{"formula": "Sn2S3Se", "sg": "P-1", "case": "-0.8% biaxial strain in the (100) plane", "xc": "r²SCAN-L", "computed bandgap energy [eV]": 1.10}
{"formula": "ZrSn2S5Se", "sg": "P3m1", "case": "+1.6% biaxial strain in the (0001) plane", "xc": "sX-LDA", "computed bandgap energy [eV]": 1.32}
{"formula": "CaB2TiO6", "sg": "R-3c", "xc": "DFT-PBEsol", "static εr": 15.0}
{"formula": "SnSi11", "sg": "P-4m2", "xc": "PET-OMat-S (machine-learned potential)", "cell volume per atom [Å³/atom]": 21.5}